According to PBEsol, LaY3In4S12 (Pm) (remark: doubtful: the cell and its end members may not have kept one structure) has an enthalpy of mixing ΔH_mix from the Pnma end members YInS3 and LaInS3 of 1.870 meV atom⁻¹.